Calculated properties

GW (G₀W₀@PBE) predicts that TiSiO4 [Cmmm, No. 65] has a calculated smallest valence-to-conduction band gap at the same k-point of 2.871 eV. r2SCAN predicts that MgTi2O4 spinel [Fd-3m, No. 227] (biaxially strained by -3.6% in the (111) plane) has a V/N of 10.4 Å^3/atom. PET-OMat-S (machine-learned potential) predicts that Fe5BPb2 [I4/mcm, No. 140] has a formation enthalpy of 0.35 eV per atom. r²SCAN+D4 predicts that Cs2US4 [I4/mmm, No. 139] has a formation enthalpy of -1.59 eV per atom.